DFT (PBEsol) gives CmPt2 (space group Fd-3m) (at 3 GPa) a magnetic moment per atom of 2.31 μB per atom.
PET-OMat-S (machine-learned potential) predicts that Ti2TaVN2 (space group P4mm) (-1% (100) biaxial strain) has a ΔE vs. the undeformed cell of 2.528 meV per atom and a mean biaxial stress (tension positive) of -3.189 GPa.
MACE-MPA-0 (machine-learned potential) gives Zr2Cr2AlC3 (space group P63/mmc) (remark: without LO-TO splitting) a highest-frequency Γ mode without LO–TO splitting of 549 1/cm.
PBEsol+DMFT predicts that SrMnWO6 (space group P312) has a largest screened d-shell local moment in the paramagnetic phase of 2.961 Bohr magnetons and a largest instantaneous d-shell magnetic moment of 3.162 Bohr magnetons.
HSE06+D3(BJ) gives In4S2Se3Te (space group Pm) (at 1.5 GPa) a strong-absorption edge at α = 10 × 10⁴ cm⁻¹ of 2.437 eV, a spectral reflectance at 589 nm of 29.27 %, a refractive index n (λ = 589 nm) of 3.331, an imaginary refractive index (589 nm) of 0.283, a refractive index n (λ = 193 nm) of 2.009 and an imaginary refractive index (193 nm) of 2.077.
r2SCAN meta-GGA predicts that Ca3GeO5 (space group I4/mcm) (remark: doubtful) has a hole conductivity effective mass (directional harmonic mean) of 1.519 m_0.
PBEsol+DMFT gives MnPtGe (space group P63/mmc) a calculated energy band gap of 0.00 eV.
rVV10 gives C6H8N2O2 (space group P21/c) a hole conductivity effective mass (directional harmonic mean) of 2.852 m_0.
DFT (PBEsol) predicts that CsICl6 (space group R-3) (-4.5% (0001) biaxial strain) has a median optical transition energy E_med of 4.340 eV and a mean biaxial stress (tension positive) of -1.462 GPa.
DFT (PBEsol) predicts that InCuFe2S4 (space group I-42m) (+1.5% biaxial strain in (001), no Poisson relaxation) has a magnetic moment per atom of 0.00 μB per atom.
HSE06 hybrid DFT predicts that V5Tl (space group Cmmm) has a lowest Γ-point phonon frequency excluding acoustic modes (imaginary reported as negative) of 118.7 1/cm.
HSE06 hybrid DFT gives InGaP2 (space group P3m1) (-0.75% (0001) biaxial strain) a calculated energy band gap of 1.52 eV. When unstrained Ga0.5In0.5P (alloy, F-43m) is measured, the band gap is 1.9 eV (298 K, direct, random alloy (disordered Ga/In)).
GW (G0W0 from PBE) predicts that AuS2TaO7 (space group Cmcm) (cell parameters taken from AgS2TaO7) has a calculated energy band gap of 3.16 eV.
HSE06 hybrid DFT gives In6CN2 (space group C2/m) an average volume per atom of 17.2 Å3/atom.
HSE06 hybrid DFT predicts that Mo16AgAu (space group C2/m) (+1.6% uniaxial deformation along [100], cell otherwise fixed) has a calculated energy band gap of 0.00 eV.
SOGGA11 predicts that Cd6S2SeTe3 (space group P3m1) (-2.4% (10-10) biaxial strain) has an average volume per atom of 32.8 Å3/atom.